Simulation summary

r2SCAN meta-GGA run on Sc4Ir2PdZn (R-3m) finished: product of resistivity and electron mean free path along the least favourable axis = 13.8 ×10⁻¹⁶ Ω m²
r²SCAN+rVV10 run on trigonal BaSrAu (P3m1) finished: product of resistivity and electron mean free path along the least favourable axis = 25.0 ×10⁻¹⁶ Ω m², charge-current spin polarization P_j = -4 %
r2SCAN meta-GGA run on orthorhombic Mg5WIr6 (Immm) finished: product of resistivity and electron mean free path along the least favourable axis = 15.8 ×10⁻¹⁶ Ω m²
r2SCAN meta-GGA run on tetragonal SrMgAg2Al (I-4m2) finished: product of resistivity and electron mean free path along the least favourable axis = 21.0 ×10⁻¹⁶ Ω m²